Computed values

DFT (PBEsol) run on CuHg3Co4S8 in R-3m finished: D(E) averaged from about 0.4 eV below to about 0.4 eV above E_F = 0.440 states/eV per atom